First-principles data

cubic diamond (C), H_i–Be_C complex, charge 0, spin 1/2, about Cs symmetry, nucleus: C with 3 C at 1.50 to 1.51 Å, 1 H at 1.65 Å and 1 Be at 1.80 Å, with the most spin | r2SCAN on HSE06 geometries (remark: probably depends on the cell's size; in a test radical the isotropic part was over 25% off the all-electron value) | isotropic ¹³C hyperfine coupling a 53.3 MHz | axial ¹³C hyperfine coupling b (A∥ = a + 2b) 27.1 MHz